Simulation summary

| formula | symmetry | system | functional | remark | result |
|---|---|---|---|---|---|
| non-crystalline InGaZnO4 | - | O atom (bonded to 2 In and 1 Ga; 3.51 Å from the defect) at an O vacancy (charge 0; the missing O was bonded to 2 In and 1 Zn; nearest metals In at 1.7 Å, In at 2.0 Å, Zn at 2.6 Å, Ga at 3.4 Å and Ga at 3.7 Å) | r2SCAN | such values missed their lab check; a learned potential made the glass | ¹⁷O NMR quadrupolar coupling parameter C_Q 3.55 MHz; asymmetry parameter of the nuclear quadrupole interaction 0.31 |
| the gas-phase reaction Nb(NtBu)(NH2)3 → Nb(NtBu)(NH2)2 + NH2 | - | - | PBE0-D3(BJ) | - | Nb-L bond length in the reactant (L = leaving ligand, bound through N) 1.997 Å; total bond order to the leaving ligand (Wiberg-Mayer analysis) 0.96; relaxed force constant (1/compliance constant) of the scissile bond 311 N/m; q_Bader(LG), reactant (LG = leaving group) -0.56 e; ΔE_elec for dissociation into unrelaxed fragments 425 kJ mol⁻¹ |
| amorphous In-Ga oxide (In:Ga = 1:1) | - | O atom (bonded to 1 In and 2 Ga; 3.97 Å from the defect) at interstitial H (charge -1; as a hydroxyl; nearest metals In at 2.7 Å, In at 2.7 Å, Ga at 2.9 Å, In at 3.0 Å and In at 3.0 Å) | HSE06 on r²SCAN geometries | such values missed their lab check; a learned potential made the glass; metals trap two of the electrons, and in HSE06 such forms are almost never as stable as charge +1 | ¹⁷O NMR quadrupolar coupling parameter C_Q 6.45 MHz |
| NH3 adsorbed on bare NiO(100) | - | coverage 0.73 per nm², intact | rev-vdW-DF2//r²SCAN+rVV10 | not checked against measurements; no Hubbard U | ΔE_ads (negative means binding) -0.99 eV |
| a-In–Ga–Zn–O with cation ratio In:Ga:Zn = 2:1:1 | - | In atom (bonded to 5 O; 3.46 Å from the defect) at interstitial H (charge -1; as H on metal; nearest metals Zn at 1.7 Å, Zn at 1.8 Å, In at 2.1 Å, In at 3.1 Å and In at 3.3 Å) | r2SCAN | not checked against measurements; a learned potential made the glass; usually not the lowest form at this charge; without the cell's charged background, about 0.2 eV higher per unit of positive charge; with the core hole its sign may differ | In 1s BE shift (initial state only) vs. mean In BE of the defect-free film 0.05 eV; In 1s binding energy shift in the initial-state approximation, relative to the same atom without the defect -0.05 eV |
| the reaction Ru(tmm)(CO)3* → Ru(CO)3* + tmm* on Ru(0001) precovered with 5.0 O per nm² | - | 1.59 nm² cell, tmm: trimethylenemethane | RPBE//rev-vdW-DF2 | DFT didn't follow the whole path; the clean surface's value is doubtful; it binds differently on the clean surface | transition-state energy relative to that on the clean surface, both referenced to the gas phase 1.12 eV |
| a stack of α-In2Se3-type Ga2Se3 (fourfold side down), α-In2Se3-type Ga2Se3 (fourfold side down) and α-In2Se3-type Ga2Se3 (fourfold side up) (bottom to top) in AbBcA BaAcB AcBbA stacking | - | sites lettered from the bottom, anions in capitals | r²SCAN+rVV10 | not checked against measurements | interlayer distance between the facing atomic planes of layers 1 and 2 from the bottom 3.255 Å; interlayer distance between the facing atomic planes of layers 2 and 3 from the bottom 3.174 Å |
| the gas-phase reaction Ti2Br8 → 2 TiBr4 | - | - | RPBE//PBE0-D3(BJ) | not checked against measurements | 298 K dissociation enthalpy -17.7 kJ mol⁻¹ |
| wurtzite AlN with Ga on 4.17% of the cation sites and La on 4.17% of the cation sites | - | stress-free, one quasi-random Al44Ga2La2N48 cell, single domain | r2SCAN | the same calculation in r2SCAN+rVV10 missed its lab check | d33 5.3 pm/V; d31 -2.2 pm/V; d15 -3.8 pm/V; effective d33,f of a film clamped by its substrate, along c 3.97 pm/V |
| reaction C2H6* → 2 CH3* on N-terminated ε-TaN(10-11) | - | - | harmonic transition-state theory on r²SCAN+rVV10//rev-vdW-DF2 | the same calculation in rev-vdW-DF2 missed its lab check on barriers | log10(k_1/s⁻¹), forward step, T = 200 °C -5.6; log10(k_1/s⁻¹), forward step, T = 300 °C -2.5; log10(k_1/s⁻¹), forward step, T = 400 °C -0.2; base-10 logarithm of the per-site reverse rate constant in s⁻¹ at 300 °C and unit coverages -12.2; log10 of the reactive uptake coefficient per gas-surface collision at T = 300 °C -12.0 |
| the gas-phase reaction Sn(GeH3)Cl3 → SnCl3 + GeH3 | - | - | a collision-limit estimate on ωB97M(2)//PBE0-D3(BJ) | not checked against measurements | log10(k∞,max/s⁻¹) at 200 °C -10.8; log10(k∞,max/s⁻¹) at 300 °C -5.7; log10(k∞,max/s⁻¹) at 400 °C -2.1 |
| Si-N bond breaking by H2O (aqueous, Si3N4 cluster model Si(NH2)2F-NHSiH3) | - | 1 further explicit water, in pure water, associative path | B3LYP-D4/C-PCM | this method missed its lab check; ωB97M-V's Si-N barriers are far below those from measured etch rates | ΔG at 25 °C from the lower to the upper of the two points defining the ωB97M-V barrier 75.5 kJ mol⁻¹ |
| the reaction CH3N(CH3)CH2CHN(CH3)CH3* + O* → CH3N(CH3)CH2CN(CH3)CH3* + OH* on Ni(111) | - | - | r²SCAN+rVV10//rev-vdW-DF2 | the same calculation in rev-vdW-DF2 missed its lab check | ΔE‡ from the separately adsorbed reactants 1.13 eV |
| LiPd2Sn | Fm-3m | - | r²SCAN+SOC | not checked against measurements; the lattice has imaginary phonons at 295 K in one or more functionals | Sharvin conductance per unit area through the (001) plane 0.904 ×10¹⁵ S/m²; Sharvin conductance per unit area through the (110) plane 0.896 ×10¹⁵ S/m²; Sharvin conductance per unit area through the (111) plane 0.915 ×10¹⁵ S/m²; direction-averaged specific Sharvin conductance 0.903 ×10¹⁵ S/m² |
| a-TiO2 with a surface OH coverage of 4.1 per nm² | - | reaction [C4H9S]* + Hf(NMe2)4 → NMe2* + [C4H9S]Hf(NMe2)3 (Hf(NMe2)4 = tetrakis(dimethylamido)hafnium) at a full inhibitor layer of butanethiol (bound by BuSH + OH* → C4H9S* + H2O; 2.7 per nm²), in-plane cell area 1.46 nm², pressure of the gas 10 Pa | transition-state theory on rev-vdW-DF2//r²SCAN+rVV10 | not checked against measurements; no saddle was found; one patch of a glass that a learned potential made; the adsorbed product is only the whole precursor, with a bridging ligand; the products lie above the transition state; with estimated vibrations | log10(r_net / s⁻¹) per site at 150 °C, competing reactions neglected 1.7; log10(r_net / s⁻¹) per site at 250 °C, competing reactions neglected 2.0; log10(r_net / s⁻¹) per site at 350 °C, competing reactions neglected 2.2 |
| e + SiF3(O2CH) → O2CH + SiF3+ + 2e (dissociative ionization, gas phase) | - | - | B2GP-PLYP-D3(BJ)//ωB97X-D3(BJ) | not checked against measurements | thermochemical threshold E_th(0 K) 14.64 eV |